DFT results

* TiWSi(100) surface (space group Pnma), thickness t = 10.0 Å: DFT (r2SCAN) average nearest-neighbor distance 2.499 Å, slab thickness d between the centres of the outermost atoms 8.867 Å, minimum distance between any two atoms 2.393 Å
* TiNi3Zn2(110) surface (space group P4/mmm), thickness t = 3.8 Å: DFT (r2SCAN) average nearest-neighbor distance 2.423 Å, slab thickness d between the centres of the outermost atoms 2.266 Å, minimum distance between any two atoms 2.398 Å
* LaY4Se5(11-20) surface (space group R-3m), thickness t = 4.0 Å: DFT (r2SCAN) average nearest-neighbor distance 2.780 Å, slab thickness d between the centres of the outermost atoms 2.810 Å, minimum distance between any two atoms 2.723 Å
* Ti8C2N(001) surface (space group C2/m), thickness t = 13.4 Å: DFT (r2SCAN) average nearest-neighbor distance 2.066 Å, slab thickness d between the centres of the outermost atoms 11.61 Å, minimum distance between any two atoms 2.027 Å
* WMoCr(100) surface (space group P4/nmm), thickness t = 7.6 Å: DFT (r2SCAN) average nearest-neighbor distance 2.508 Å, slab thickness d between the centres of the outermost atoms 6.031 Å, minimum distance between any two atoms 2.342 Å
* GaAl2As3(10-10) surface (space group P63mc), thickness t = 6.9 Å: hybrid DFT (HSE06) average nearest-neighbor distance 2.404 Å, slab thickness d between the centres of the outermost atoms 5.189 Å, minimum distance between any two atoms 2.360 Å
* Hf3SiN (space group Cmcm), (110) surface, 9.6 Å film: DFT (r2SCAN) average nearest-neighbor distance 2.269 Å, slab thickness d between the centres of the outermost atoms 8.478 Å, minimum distance between any two atoms 2.080 Å
* YSc2N(11-20) surface (space group R-3m), thickness t = 4.9 Å: DFT (r2SCAN) average nearest-neighbor distance 2.393 Å, slab thickness d between the centres of the outermost atoms 3.473 Å, minimum distance between any two atoms 2.024 Å
* InGa3N2As2 (space group Cm), (010) surface, 3.6 Å film: DFT (r2SCAN) average nearest-neighbor distance 2.022 Å, slab thickness d between the centres of the outermost atoms 2.934 Å, minimum distance between any two atoms 1.837 Å
* SrPt2GaGe(100) surface (space group P4/nmm), thickness t = 8.6 Å: DFT (r2SCAN) average nearest-neighbor distance 2.635 Å, slab thickness d between the centres of the outermost atoms 6.807 Å, minimum distance between any two atoms 2.455 Å
* InSnBr3 (space group R3c), (11-20) surface, 4.0 Å film: DFT (PBEsol) average nearest-neighbor distance 2.717 Å, slab thickness d between the centres of the outermost atoms 5.615 Å, minimum distance between any two atoms 2.626 Å
* Au5CuBi4(110) surface (space group I4), thickness t = 6.1 Å: DFT (PBEsol) average nearest-neighbor distance 2.684 Å, slab thickness d between the centres of the outermost atoms 3.991 Å, minimum distance between any two atoms 2.559 Å
* MgScHfFe(110) surface (space group P4mm), thickness t = 10.8 Å: DFT (r2SCAN) average nearest-neighbor distance 2.684 Å, slab thickness d between the centres of the outermost atoms 9.124 Å, minimum distance between any two atoms 2.425 Å
* Y5RuAg4, (101)-oriented slab, approximately 10 Å thick, indexed in the ordered unit cell, with Cu on the outermost Ag sites: DFT (PBEsol) average nearest-neighbor distance 2.904 Å, vertical height h between the lowest and highest atoms 9.197 Å, nearest-neighbour separation between a substitutional atom and the host film 2.817 Å
* Ti2VCN2(110) surface (space group I4/mmm), thickness t = 8.3 Å: DFT (r2SCAN) average nearest-neighbor distance 2.006 Å, slab thickness d between the centres of the outermost atoms 6.451 Å, minimum distance between any two atoms 1.896 Å
* UBN (space group Cmcm), (100) surface, 7.1 Å film: DFT (r2SCAN) average nearest-neighbor distance 1.766 Å, slab thickness d between the centres of the outermost atoms 5.231 Å, minimum distance between any two atoms 1.501 Å